1. Cu5Ni3Co4 [#25]: PET-OMat-S (machine-learned potential) volume 11 Å³/atom